Simulation summary

Ag5 Ca2 Mg5 (Pmmm)
functional: DFT-r2SCAN
nearest-neighbour bond length d(Mg–Ag): 2.79 angstrom
nearest-neighbour bond length d(Ca–Ag): 3.28 angstrom

Ag2 O4 P1 Tl1 (I222)
functional: DFT-r2SCAN
electric field gradient V_zz at O: 7.92 ×10²¹ V/m²
quadrupole asymmetry parameter for oxygen: 0.61
O quadrupolar coupling constant C_Q (absolute value): 4.90 MHz
O NQR frequency ν_NQR (highest line): 1.38 MHz

Ba2 Hf1 Mn1 O6 (Fm-3m)
functional: DFT-HSE06
calculated direct band gap: 3.52 eV
bandgap calculated with spin–orbit coupling (SOC): 3.49 eV

Sr3Ca3SnS8 (R-3m)
functional: r2SCAN+rVV10
Ca quadrupolar coupling constant C_Q (absolute value): 1.13 MHz
Ca NQR frequency ν_NQR (highest line): 0.233 MHz
electric field gradient V_zz at Sn: 0.52 ×10²¹ V/m²
quadrupole asymmetry parameter for tin: 0.00

As1 Sc2 Se1 (P63/mmc)
functional: DFT-r2SCAN
bare intraband plasma frequency ħω_p: 3.60 eV
lowest principal unscreened plasma frequency: 2.03 eV
energy of the lowest plasmon mode: 10.45 eV
solar absorptance of an opaque sample: 61 %
T_lum (film thickness 10 nm): 49 %
hyperbolic bandwidth: 0.48 eV

Mo4 Ta5 (I4/mmm)
functional: DFT-r2SCAN
G-modulus: 83.0 GPa
Young's modulus (Y): 223 GPa
Poisson coefficient: 0.34
calculated density: 14.1 g/cm^3
bulk modulus (K): 233 GPa
universal anisotropic index: 0.33

Ga2 Mg1 Te4 (R-3m)
functional: r2SCAN+rVV10
centroid of the occupied Te 5p PDOS (E_VBM = 0): -2.61 eV

C8H16N2O6S (C2/c)
functional: r2SCAN+rVV10
electric field gradient V_zz at N: 3.03 ×10²¹ V/m²
quadrupole asymmetry parameter for nitrogen: 0.11
N quadrupolar coupling constant C_Q (absolute value): 1.50 MHz
N NQR frequency ν_NQR (highest line): 1.16 MHz
electric field gradient V_zz at S: 15.7 ×10²¹ V/m²
quadrupole asymmetry parameter for sulfur: 0.48

Bi1 Pd1 Sr1 (I41md)
functional: r2SCAN+rVV10
ε_2^inter(3 eV): 8.4
ε_2^inter(5 eV): 5.4

C2 Mo2 V1 (R-3m)
functional: DFT-r2SCAN
stiffness matrix element C11: 521 GPa
stiffness matrix element C12: 149 GPa
stiffness matrix element C13: 206 GPa
stiffness matrix element C33: 475 GPa
stiffness matrix element C44: 86.3 GPa
stiffness matrix element C14: -20.5 GPa

Bi1 Ru1 Sc2 (P4/mmm)
functional: DFT-r2SCAN
colour parameter L*: 77
a* (CIELAB colour): 1
b* value: 1
CIELAB chroma C*: 2

Ba3 Bi2 O1 (Cmcm)
functional: r2SCAN+rVV10
ε_2^inter(3 eV): 6.2
ε_2^inter(5 eV): 5.8

La1 Li1 Pb1 Se3 (P21/m)
functional: DFT-r2SCAN
r2SCAN-calculated gap in the absence of spin-orbit effects: 1.90 eV

C3 Ti4 Zn3 Zr2 (C2/c)
functional: DFT-r2SCAN
partial DOS of Zr 4d states at E_F per eV and Zr atom: 0.61
partial DOS of Ti 3d states at E_F per eV and Ti atom: 0.76
partial DOS of Zn 3d states at E_F per eV and Zn atom: 0.016
partial DOS of C 2p states at E_F per eV and C atom: 0.11

Cl1 In1 O4 W1 (C2/m)
functional: DFT-r2SCAN
electron effective mass for density of states calculations: 3.4 m0
effective density of states in the conduction band at room temperature: 1.6e+20 cm^-3
splitting between the lowest and second-lowest conduction bands: 0.37 eV
m_h*: 5.8 m0
density-of-states mass m_d* for holes: 6.5 m0
N_V (300 K): 4.2e+20 cm^-3

GdTa4O12 (Pm)
functional: DFT-r2SCAN
stiffness matrix element C44: 54.8 GPa
stiffness matrix element C55: 118 GPa
stiffness matrix element C66: 52.0 GPa
stiffness matrix element C15: -12.0 GPa
stiffness matrix element C25: -6.4 GPa
stiffness matrix element C35: -30.0 GPa

Tl4BrCl3 (Pmmm)
functional: r2SCAN+rVV10
calculated direct band gap: 2.13 eV
bandgap calculated with spin–orbit coupling (SOC): 1.51 eV

Sr2BiInO6 (P21/c)
functional: DFT-r2SCAN
stiffness matrix element C11: 211 GPa
stiffness matrix element C12: 100 GPa
stiffness matrix element C13: 94.5 GPa
stiffness matrix element C22: 213 GPa
stiffness matrix element C23: 86.5 GPa
stiffness matrix element C33: 223 GPa

bismuth monosulfide (P-3m1)
functional: DFT-HSE06
bandgap calculated with spin–orbit coupling (SOC): 0.00 eV

Ba4CaTi5O15 (P4/mmm)
functional: DFT-r2SCAN
dE_g/dP: 9.6 meV/GPa
calculated band-gap deformation potential dE_g/d ln V: -1.75 eV
bulk modulus (K): 183 GPa

Br4 Co1 Cs1 (I4122)
functional: r2SCAN+U+rVV10
heat of formation: -0.89 eV atom⁻¹

La2 O6 Pd1 Zn1 (P21/c)
functional: DFT-r2SCAN
conduction-band effective mass along b: 1.2 m0
electron m* at 9° relative to the c axis: 1.5 m0
electron mass in a direction 9° away from the perpendicular to the b–c plane: 1.5 m0

O13 S2 Sc2 Te2 (P-1)
functional: DFT-r2SCAN
number of 3p electrons per sulfur atom in filled states: 1.2
centroid of the occupied S 3p PDOS (E_VBM = 0): -6.45 eV
number of 2p electrons per oxygen atom in filled states: 4.9
centroid of the occupied O 2p PDOS (E_VBM = 0): -2.74 eV

Bi2 Ca3 In1 N1 (Immm)
functional: r2SCAN+rVV10
Bi quadrupolar coupling constant C_Q (absolute value): 432 MHz
Bi NQR frequency ν_NQR (highest line): 70.9 MHz
electric field gradient V_zz at N: 8.41 ×10²¹ V/m²
quadrupole asymmetry parameter for nitrogen: 0.26
N quadrupolar coupling constant C_Q (absolute value): 4.16 MHz
N NQR frequency ν_NQR (highest line): 3.39 MHz